Formula; Symmetry; Method; Result
MnGe3Se4; R3m; r2SCAN+rVV10; "density 5.64 g/cm³; cohesive energy 3.66 eV/atom"
Li2PtAl; F-43m; PBEsol; "logarithmic mean energy of the phonons that couple 16.5 meV; product of λ and the phonons' mean square energy 270 meV²"
ZrTiNb2; F-43m; r2SCAN; volume 19.1 Å³ per atom
CsCrI3; Pm-3m, no. 221; r2SCAN+rVV10; "density 5.06 g/cm³; energy above competing phases 12 meV/atom; cohesive energy 2.86 eV/atom; states at Fermi level 0.17 per eV per atom"